compound  symmetry  case  functional  remark  result
Pb5HgSe6  C2/m, #12  -0.75% biaxial strain parallel to (001)  PET-OMAD-S (machine-learned potential)  -  E_strained − E_unstrained 0.472 meV per atom; average in-plane normal stress (+ tensile, − compressive) -0.371 GPa
Pb3Sn3S4Se2  P3m1, #156  uniaxial ε_[11-20] = -3%, ε⊥ = 0  r2SCAN+SOC  -  E_strained − E_unstrained 6.635 meV per atom; tension-positive uniaxial stress -2.726 GPa
GaAlBi2  Pmm2, #25  +3% (001) biaxial strain, out-of-plane dimension fixed  PBEsol  doubtful  E_strained − E_unstrained 15.60 meV per atom
LaWO4  C2/c, #15  -1% biaxial strain parallel to (010)  SevenNet-0 (machine-learned potential)  -  E_strained − E_unstrained 1.764 meV per atom; average in-plane normal stress (+ tensile, − compressive) -1.997 GPa